Computed values

| Formula | Space group | System | Theory | Remark | Orientationally averaged effective hole mass (harmonic average) [m_e] |
|---|---|---|---|---|---|
| ordered Ge0.8Sn0.2O | I4 | - | SOGGA | - | 1.224 |
| Na2PbGe2Te4 | C2/m | - | DFT-PBEsol | - | 0.152 |
| Ag4SiGeS6 | Cm | at a pressure of 6 GPa | TPSS | - | 0.808 |
| Ba4PbBr10 | I4/m | - | DFT-PBEsol | doubtful | 0.952 |